First-principles data

r2SCAN run on B6W (space group C2/m) finished: magnetic moment per atom = 0.0 μB per atom
r2SCAN run on BCo2Fe2 (space group P4/nmm) finished: magnetic moment per atom = 1.5 μB per atom
r2SCAN run on Ca4Ga5As (space group Cm) finished: magnetic moment per atom = 0.0 μB per atom
r2SCAN run on MnRu2Se5 (space group P21) finished: magnetic moment per atom = 0.0 μB per atom
r²SCAN+U run on Bi25FeO40 (space group P23) (remark: the magnetic order is undecided) finished: magnetic moment per atom = 0.1 μB per atom
r2SCAN run on Ta5Ge (space group P21) finished: magnetic moment per atom = 0.0 μB per atom
r²SCAN+U+rVV10 run on Bi2CoO5 (space group P-1) finished: magnetic moment per atom = 0.0 μB per atom
HSE06+D3 run on TiW2O7 (space group P-1) (remark: the magnetic order is undecided) finished: magnetic moment per atom = 0.2 μB per atom
r²SCAN+rVV10 run on Mg4Se3Te (space group R3m) finished: magnetic moment per atom = 0.0 μB per atom
r2SCAN run on LuAuTe2 (space group R-3m) finished: magnetic moment per atom = 0.0 μB per atom
r2SCAN run on PSr2 (space group I4/mmm) finished: magnetic moment per atom = 0.0 μB per atom
r2SCAN run on Cd4Zn11Co2SnS18 (space group P3m1) finished: magnetic moment per atom = 0.0 μB per atom
r2SCAN run on Mn4N4Ti (space group P-43m) finished: magnetic moment per atom = 1.1 μB per atom
r²SCAN+rVV10 run on MgSe3Zr (space group C2/m) finished: magnetic moment per atom = 0.0 μB per atom
r2SCAN run on Ag3Mg3Sc4 (space group Cmmm) finished: magnetic moment per atom = 0.0 μB per atom
r2SCAN run on Cr3Si-type Mo3Si finished: magnetic moment per atom = 0.0 μB per atom
r2SCAN run on LiBeSb (space group F-43m) finished: magnetic moment per atom = 0.0 μB per atom
r2SCAN run on TaCoAs2 (space group P63/mmc) finished: magnetic moment per atom = 0.0 μB per atom
HSE06 run on Al4Fe16Ge3O32 (space group P1) (remark: the magnetic order is undecided) finished: magnetic moment per atom = 1.1 μB per atom
r²SCAN+rVV10 run on BrIMg (space group P3m1) finished: magnetic moment per atom = 0.0 μB per atom
r²SCAN+U run on elpasolite Cs2F6FeK (remark: the magnetic order is undecided) finished: magnetic moment per atom = 0.5 μB per atom
r2SCAN run on AsCa2CuGeZn (space group P-6m2) finished: magnetic moment per atom = 0.0 μB per atom
r²SCAN+rVV10 run on N2TeZr2 (space group P-3m1) finished: magnetic moment per atom = 0.0 μB per atom
r²SCAN+U run on V3(PO4)2 (space group C2/m) finished: magnetic moment per atom = 0.0 μB per atom